Computed values

Compound	Space group	System	Theory	Remark	ΔE$_f$ [eV]
trigonal RhSb$_2$Zr$_6$	#157	neutral Rh$_{\mathrm{i}}$, 27-atom supercell, referenced to the pure elements	DFT (PBEsol)	-	1.53
tetragonal Cu$_2$InPt$_9$	#123	neutral v$_{\mathrm{Pt}}$ (site 1 of 4), 24-atom supercell, referenced to the pure elements	vdW-DF3-opt1	doubtful: it includes the strain energy of another functional's geometry	0.99